Calculated properties

Crystal; Space group; Theory; Result
orthorhombic Al2AsGaN2; Imm2, no. 44; MACE-MPA-0 (machine-learned potential); "shear modulus (Hill average) 56.81 GPa; Young's modulus (Hill average) 147.0 GPa"
trigonal MgO2Zn; P3m1, no. 156; PBE; "shear modulus (Hill average) 44.42 GPa; Young's modulus (Hill average) 118.9 GPa; energy relative to the Pmn21 structure -15.38 meV/atom"